| Compound | Space group | Functional | Result |
|---|---|---|---|
| NaTlB2Br8 | R-3, no. 148 | r²SCAN shifted to the HSE06 gap+SOC | onset of direct absorption at 1 per μm 4.90 eV; calculated onset above band gap 0.04 eV; onset of direct absorption at 10 per μm 4.98 eV; direct absorption at 589 nm 0.00 per μm; efficiency of an ideal solar cell 0.5 μm thick by direct absorption 0.0 % |
| lanthanum cobalt iridium phosphide LaCoIrP2 | I-4m2, no. 119 | r2SCAN | mean Bader basin volume (La) 21.4 Å³; mean Bader basin volume (Co) 11.1 Å³; mean Bader basin volume (Ir) 18.3 Å³; mean Bader basin volume (P) 17.3 Å³ |
| strontium lanthanum nitride SrLa5N6 | C2/m, no. 12 | r2SCAN | mean Bader charge (Sr) 1.44 e; mean Bader charge (La) 1.81 e; mean Bader charge (N) -1.75 e |
| Nb2Co12P7 | P-6 | r²SCAN+SOC | magnetic anisotropy constant 0.24 MJ/m³; magnetic anisotropy energy 0.030 meV per magnetic atom; magnetic anisotropy field 1.3 T; magnetic hardness parameter 1.14; bound on the energy product 47 kJ/m³; spin magnetisation 0.49 T |
| intermetallic ScMgZr2 | P4mm, no. 99 | r2SCAN | interband ε2 (0.5 eV) 80; interband ε2 (0.75 eV) 54; interband ε2 (1 eV) 41; interband ε2 (1.25 eV) 35; interband ε2 (1.5 eV) 31; interband ε2 (2 eV) 21 |
| beta-Mn3Al9Si | - | r2SCAN | mean Bader basin volume (Mn) 20.9 Å³; mean Bader basin volume (Al) 11.8 Å³; mean Bader basin volume (Si) 17.1 Å³ |
| magnesium rhodium palladium antimonide MgRhPdSb | F-43m, no. 216 | r2SCAN | absorption of a small sphere in water (400 to 700 nm) 16 μm²/μm³; absorption of a small sphere in water (700 to 1350 nm) 12 μm²/μm³ |
| calcium zirconium tantalum nitride Ca3Zr2TaN6 | C2/m, no. 12 | r2SCAN | mean Bader charge (Ca) 1.40 e; mean Bader charge (Zr) 2.25 e; mean Bader charge (Ta) 2.47 e; mean Bader charge (N) -1.86 e |